First-principles data

Within HISS, C on the O site adjacent to La on the Hf site (C_O–La_Hf) in m-hafnium oxide (O site type: 4 × Hf at mean 2.20 Å, spin polarization 1 μB at q = 0 and 0 μB at q = -1) (remark: the host also self-traps holes; such values missed their lab check) is found to have a PL band width W(0 K) for hole capture by the -1 state of 0.54 eV.

Within HSE06, Re on the In site (Re_In) in bixbyite indium oxide (In site type: 6 × O at mean 2.19 Å, spin polarization 1 μB at q = +3 and 2 μB at q = +2) (remark: the host also self-traps holes; such values missed their lab check) is found to have a PL band width W(0 K) for hole capture by the +2 state of 0.47 eV.

Zn on the Al site adjacent to interstitial H (Zn_Al–H_i) in wurtzite aluminum nitride (total magnetic moment 1 μB for q = -1 and 0 μB for q = -2) was studied in HISS (remark: one charge is never the lowest (negative U); the pair isn't bound at some charges; such values missed their lab check), where its emission FWHM at 0 K for electron capture in charge state -1 equals 0.85 eV and its PL band width W(0 K) for hole capture by the -2 state equals 0.68 eV.

Interstitial Ta in β-Si3N4 (P63/m) (net spin 3 μB at charge +2 and 2 μB at charge +1) was studied in HISS (remark: such values missed their lab check), where its emission FWHM at 0 K for electron capture in charge state +2 equals 0.52 eV and its PL band width W(0 K) for hole capture by the +1 state equals 0.57 eV.

Substitutional Pt adjacent to interstitial F (Pt_Si–F_i) in c-silicon (spin magnetic moments of 0 and 1 μB in charge states +1 and 0, respectively, metastable in charge state 0) was studied in r²SCAN (remark: it has rearranged away from the named sites; such values missed their lab check), where its PL band width W(0 K) for hole capture by the 0 state equals 0.08 eV.

Within r²SCAN, Os on the Cd site (Os_Cd) in zinc-blende cadmium telluride (F-43m) (total magnetic moment 1 μB for q = +1 and 2 μB for q = 0) (remark: the spin is unsure; such values missed their lab check) is found to have an emission FWHM at 0 K for electron capture in charge state +1 of 0.09 eV and a PL band width W(0 K) for hole capture by the 0 state of 0.10 eV.

Within HSE06, Cu on Hf's site in HfSiO4 (I41/amd) (net spin 1 μB at charge -2 and 0 μB at charge -3) (remark: such values missed their lab check) is found to have an emission FWHM at 0 K for electron capture in charge state -2 of 0.54 eV and a PL band width W(0 K) for hole capture by the -3 state of 0.55 eV.

Rh on the In site (Rh_In) in zinc-blende indium phosphide (total magnetic moment 1 μB for q = +1 and 2 μB for q = 0) was studied in HSE06 (remark: the spin is unsure; such values missed their lab check), where its emission FWHM at 0 K for electron capture in charge state +1 equals 0.14 eV and its PL band width W(0 K) for hole capture by the 0 state equals 0.13 eV.

Antisite Se on the Zn sublattice (Se_Zn) in zinc-blende ZnSe (F-43m) (total magnetic moment 1 μB for q = +1 and 0 μB for q = 0) was studied in r²SCAN (remark: such values missed their lab check), where its emission FWHM at 0 K for electron capture in charge state +1 equals 0.23 eV.

Ti on the Ga site (Ti_Ga) in CuAu-type In0.5Ga0.5As (total magnetic moment 0 μB for q = +1 and 1 μB for q = 0) was studied in HISS (remark: a lower electronic state was found; one charge would lose its carrier to a band; such values missed their lab check), where its emission FWHM at 0 K for electron capture in charge state +1 equals 0.16 eV.

Cr on Al's site in zinc-blende AlAs (F-43m) (net spin 2 μB at charge +1 and 3 μB at charge 0) was studied in HSE06 (remark: may be a broken-symmetry spin state; such values missed their lab check), where its emission FWHM at 0 K for electron capture in charge state +1 equals 0.15 eV.

Within r²SCAN, Ga on Al's site next to a vacancy of O in α-Al2O3 (R-3c) (net spin 0 μB at charge +2 and 1 μB at charge +1, in a metastable form at charge +2) (remark: one charge is never the lowest (negative U); such values missed their lab check) is found to have an emission FWHM at 0 K for electron capture in charge state +2 of 0.67 eV.